Computed values

compound & case & method & remark & result \\
\hline
substitutional S on one Si site 3.1 Å below the Si-terminated PtSi(011) surface & axis convention b < a < c & RPBE on rescaled rev-vdW-DF2 geometries & the same calculation in rev-vdW-DF2 missed its lab check on pure metals & S-for-Si substitutional energy with μ(S) = E(H$_2$S, gas) − E(H$_2$, gas) and μ(Si) = E(solid Si) per atom 2.58 eV; segregation energy relative to the equivalent site 5.1 Å below the surface (negative if this site is favored) 0.28 eV \\
Sb substituting for one Si atom at a depth of 1.4 Å in Si-terminated RhSi(011) (MnP structure) & indexed with b < a < c, Sb off-site after relaxation & RPBE on rescaled rev-vdW-DF2 geometries & the same calculation in rev-vdW-DF2 missed its lab check on pure metals & E$_{form}$(Sb_Si) with respect to SbH$_3$(g) − 3/2 H$_2$(g) and solid Si -0.17 eV; segregation energy relative to the equivalent site 4.2 Å below the surface (negative if this site is favored) -0.55 eV \\
one Ru atom filling a single Ni vacancy 2.1 Å beneath the Al/Ni-terminated (110) facet of NiAl & - & r2SCAN+rVV10 on rescaled rev-vdW-DF2 geometries & the same calculation in rev-vdW-DF2 missed its lab check on pure metals & Ru-for-Ni substitutional energy E$_{subst}$ (reference states: pure solid Ru, pure ferromagnetic solid Ni) 0.02 eV; segregation energy relative to the equivalent site 4.2 Å below the surface (negative if this site is favored) 0.13 eV \\
C in place of one W atom 5.1 Å below the Si-terminated tetragonal WSi2(112) surface & C relaxes off the site & rev-vdW-DF2 & this method missed its lab check on pure metals; metastable, as a structure with a displaced host atom lies lower & formation energy of substitutional C at the W site with respect to CH$_4$(g) − 2 H$_2$(g) and W(s) 6.21 eV \\